Calculated properties

According to r2SCAN, Rh4 Sb3 Sr2 Zn1 in P-4m2 has a shear modulus of 28.4 GPa, a Young's modulus of 78.1 GPa, a Poisson ratio of 0.38, a density of 7.99 g/cm³, a hydrostatic bulk modulus of 104 GPa and a universal anisotropy index of 0.87.
According to r2SCAN, Y2Pd6As3 in P-62m has a shear modulus of 35.9 GPa, a Young's modulus of 98.4 GPa, a Poisson ratio of 0.37, a density of 8.60 g/cm³, a hydrostatic bulk modulus of 125 GPa and a universal anisotropy index of 0.02.